Task: estimate the r2SCAN+rVV10 result for the removal of one surface atom as SiF(g) on Si(100)-(2×1), with one H on each dimer atom, after replacing 6.8 H per nm² by F (1.18 nm² cell) (remark: not checked against measurements; an upper bound).
Answer: energy cost of removal at the easiest site found, with any ligands abstracted from the surface 6.08 eV